* AlBN2 [R3m], -0.8% [0001] uniaxial strain: r2SCAN meta-GGA volume per atom 8.2 Å³ per atom
* MgZnY [P-62m]: r2SCAN meta-GGA volume per atom 23.9 Å³ per atom
* Hf3InN [Cmcm]: PET-OMAD-S (machine-learned potential) volume per atom 17.4 Å³ per atom
* Rh3Al [P4/mbm]: vdW-DF3-opt2 volume per atom 13.8 Å³ per atom
* ZrSc3Fe2Pd2 [I4mm]: DFT (PBEsol) volume per atom 16.1 Å³ per atom
* Ru2ZrN [Cmmm]: MACE-MPA-0 (machine-learned potential) volume per atom 13.7 Å³ per atom
* ZnAlPS [R3m], -1% biaxial strain in the (10-10) plane: DFT (PBEsol) volume per atom 19.5 Å³ per atom
* NiZnAl [Imma]: HSE06 hybrid DFT volume per atom 14.9 Å³ per atom